Calculated properties

When Os3ScTiZr in P6_3mc is calculated with r2SCAN meta-GGA, the D_calc is 12.36 g/cm^3, the energy relative to competing phases is 131 meV atom⁻¹, the E_coh is 6.93 eV per atom and the DOS at the Fermi level is 0.87 per eV per atom.

When trigonal MgBr2(0001)/cubic GaN(110), lattice match 3 is calculated with r2SCAN+rVV10 with HSE06 band edges, the valence band offset (MgBr2 relative to GaN) is -1.59 eV and the conduction band offset (MgBr2 relative to GaN) is 0.867 eV.